DFT results

* InAl2Sb3 (Cmc21): DD-r²SCANH with spin-orbit coupling excess of the least direct gap over the band gap by DD-r2SCANH 0.00 eV
* RbTa2SbO8 (P2/c): HSE06 calculated band gap 4.3 eV
* Co3Ga4 (Amm2), (001) surface plane, slab: large: r2SCAN adsorption energy of C by r2SCAN 2.48 eV, adsorption energy of O by r2SCAN -0.57 eV, adsorption energy of C less that of O by r2SCAN 3.05 eV
* HgMnTe3O12 (P21/c): r²SCAN+U (remark: the magnetic order is undecided) largest atomic moment 2.58 μB, magnetisation 0.15 T, lead of parallel spins over the best other order 0.0 meV per magnetic atom